PtS₇TeV₃ (R3m) was studied in DFT-LDA, where its calculated band gap equals 0.00 eV.
A (101̄0)-oriented film of Al₃Ca₃PtSn₂ (around 12 Å in thickness, indices relative to the ordered structure's axes, outermost Ca exchanged for Mg) was studied in mBEEF, where its calculated band gap equals 0.00 eV.
The (112̄0) face of CuGaY₄Zn₂ (R3̄m) (12.4 Å thick film) was studied in HSE03, where its calculated band gap equals 0.00 eV.
Neutral Pt on the Ir site (Pt_Ir) in Ir₂PtRh (P4/mmm) (calculated in a cell of 32 atoms) was studied in r²SCAN+SOC, where its density of states within about 0.4 eV of the Fermi level equals 1.223 states/eV per atom.
Within HSE, W substituting for Mo (11-fold site) in Mo3Al8 (C2/m) (1 in 9) is found to have a substitution energy of 0.67 eV.
Hg₂STe₂Zn (Cm) was studied in r²SCAN+D4, where its energy of formation equals -0.32 eV per atom.
A neutral Si self-interstitial (Siᵢ) in Ni₄Si₄Zr₃ (Immm) (calculated in a cell of 33 atoms) was studied in GGA-PBEsol, where its density of states within about 0.4 eV of the Fermi level equals 0.438 states/eV per atom.
Within PET-OMat-S (machine-learned potential), Ca₆S₃SeTe₂ (C2) is found to have a transverse speed of sound in a polycrystal of 2.979 km/s and an elastic Debye temperature of 327.5 K.
Within r²SCAN, a Sn dopant on a Ge site (Sn_Ge) in GeNi₂ (P6₃/mmc) (1 out of 12) is found to have a substitution energy of 0.60 eV.
Within r²SCAN+D3(BJ)-ATM, the (110) face of IrSr₂ (Fm3̄m) (10.1 Å thick film) is found to have a work function of 2.89 eV.
Within TM, neutral Cu on the Pt site (Cu_Pt) in Cu₃Pt₂Zn₃ (Pmmm) (calculated in a cell of 32 atoms) is found to have a density of states within about 0.4 eV of the Fermi level of 0.320 states/eV per atom.
Within HSE, a N dopant on a S site (N_S) (site 1 of 3) in Cd₅S₆Zn (P31m) (1 out of 18) (remark: doubtful) is found to have a net spin moment of the cell of 0.999 μB and a largest spin moment on one atom of 0.336 μB.
B₄Ca (Pnma) was studied in vdW-DF2, where its energy of formation equals -0.34 eV per atom.
Within v2-sregTM, C15 NbCr2 (Fd-3m) is found to have a density of states within about 0.4 eV of the Fermi level of 1.096 states/eV per atom.
Within GGA-PBEsol, Ga substituting for As (site 1 of 3) in CuGe3As4 (Pmn21) (1 in 16) is found to have a substitution energy of -0.24 eV.
MgCd4S3Se2 (Cm) was studied in HSE, where its calculated widest gap near the Fermi level equals 1.754 eV and its calculated gap between filled and empty levels equals 1.754 eV.
Within r²SCAN, an Ag dopant on a Hg site (Ag_Hg) in HgK₂P₂Rb₂ (R3̄m) (1 out of 4) is found to have a net spin moment of the cell of 1 μB and a largest spin moment on one atom of 0.204 μB.
Pt2Ag3 (R-3m) was studied in PET-MAD-S 1.6 (machine-learned potential), where its shear modulus (Hill average) equals 45.94 GPa, its Young's modulus (Hill average) equals 124.4 GPa, its elastic constant C11 equals 260.7 GPa, its elastic constant C12 equals 110.7 GPa, its elastic constant C13 equals 86.78 GPa and its elastic constant C33 equals 202.4 GPa.
CaZnSn (F-43m) was studied in optB88-vdW (remark: doubtful: it includes the strain energy of another functional's geometry), where its energy of formation equals -0.48 eV per atom.
A (101)-oriented film of Ca₃La₄ (t_film ≈ 11 Å, surface ∥ parent {771}_cubic, outermost Ca → Ba) was studied in GGA-PBEsol, where its work function equals 2.70 eV.
Au₂Ba₂O₈Sr₃ (Fmm2) was studied in SevenNet-l3i5+D3(BJ) (machine-learned potential), where its energy of formation equals -2.03 eV per atom.
Within DFT-LDA, LiGeBiTe3 (P3m1) (remark: doubtful: it includes the strain energy of another functional's geometry) is found to have an energy of formation of -0.36 eV per atom.
Within r²SCAN+D3(BJ)-ATM, the (0001) face of CuPt₂ (P6₃/mmc) (6.6 Å thick film) is found to have a work function of 5.85 eV.
An ultrathin sheet of AsCuO₂ (P1̄) (2-layer slab) was studied in r²SCAN+D3(BJ), where its ionization potential equals 4.51 eV.